RhSiTe [No. 14], (100) surface plane / RPBE / adsorption energy of H by RPBE 0.30 eV
TlScSiSeS$_3$ [No. 4] / DFT-r2SCAN / shear modulus 16 GPa / Young's modulus 41 GPa
Zn$_{16}$Sn$_{15}$TeO$_{48}$ [No. 146] / G0W0 with spin-orbit coupling / theoretical band gap 1.89 eV
MgMnO2 [R-3m] / r²SCAN+U / net magnetic moment 0.00 μB/atom
Ti$_2$Ga$_2$N [No. 164] / r²SCAN+rVV10 / net magnetic moment 0.00 μB/atom
Mn$_2$Ni$_3$Ga [No. 139] / DFT-r2SCAN / volume 12.2 Å³/atom
Ba4TiBi4 [P42/nmc] / r²SCAN+rVV10, harmonic / lowest optical phonon at Γ (negative if imaginary) by r2SCAN 22 cm⁻¹ / highest phonon at Γ without the LO shift by r2SCAN 241 cm⁻¹ / lowest phonon among the waves that double the cell (negative if imaginary) by r2SCAN 21 cm⁻¹ / most imaginary phonon (negative, or 0 if there is none) by r2SCAN 0 cm⁻¹ / top of the phonon spectrum by r2SCAN 245 cm⁻¹ / mean phonon frequency by r2SCAN 87 cm⁻¹
RbLaSi$_2$Te$_2$O$_{12}$ [No. 147] / r²SCAN+rVV10 / formation energy -2.26 eV/atom
MnAlB$_4$ [No. 55] / DFT-r2SCAN / largest atomic moment 1.93 μB / magnetisation 0.00 T / size of the spin polarisation at Fermi level 0.00 % / lead of parallel spins over the best other order -19.7 meV per magnetic atom
ordered Sr$_{0.5}$Ca$_{0.5}$I$_2$ [No. 19] / r²SCAN+rVV10 / density 4.50 g/cm³ / energy above competing phases 36 meV/atom / cohesive energy 3.52 eV/atom
La$_2$Pt$_2$O$_5$ [No. 84], nitrogen at the oxygen position (N$_{O}$) / the study of a defect (r²SCAN, along one configuration coordinate) / room-temperature width of the acceptor's emission band 0.42 eV / defect's Huang-Rhys factor 10.1
V$_2$AlB$_6$ [No. 191] / DFT-r2SCAN / volume 8.0 Å³/atom
Sr$_2$GaMoO$_5$N [No. 9] / DFT-r2SCAN / net magnetic moment 0.00 μB/atom
BaNbCN [No. 129] / DFT-PBEsol / net magnetic moment 0.00 μB/atom
Cs$_2$Ir$_3$Sb$_3$ [No. 193], face: (0 0 1) / r²SCAN+rVV10 (remark: with most of the surface rearranged) / share of the equilibrium shape on {0001} 25 %
LaBe$_3$N$_3$ [No. 223] / DFT-r2SCAN / shear modulus 108 GPa / Young's modulus 273 GPa
MgAl$_2$Se$_4$ [No. 166] / optB86b-vdW / formation energy -0.98 eV/atom
Ca$_4$VO$_5$ [No. 87] / r²SCAN+U / formation energy -3.04 eV/atom
ReGaSi [No. 43], interstitial hydrogen atom (H$_{i}$) / r²SCAN+rVV10, against HSE06's band edges / formation energy of interstitial H⁺ at the valence-band top 1.78 eV
AgGaTeS [No. 9], interstitial hydrogen atom (H$_{i}$) / the study of a defect (r²SCAN+rVV10, against HSE06's band edges) / defect's formation energy in mid-gap, under the growth that favours it 1.61 eV
ordered MoSe$_{0.5}$S$_{1.5}$ [No. 156] / vdW-DF3-opt2 / formation energy -0.89 eV/atom
nickelphosphide (Ni$_3$P) / DFT-r2SCAN / net magnetic moment 0.00 μB/atom
Ta$_9$Sn$_3$N$_4$ [No. 193] / DFT-PBEsol / density 13.49 g/cm³ / energy above competing phases 93 meV/atom / states at Fermi level 0.47 per eV per atom
KNaWMo$_2$O$_{10}$ [No. 19] / r²SCAN+U+rVV10 / theoretical least direct gap 3.48 eV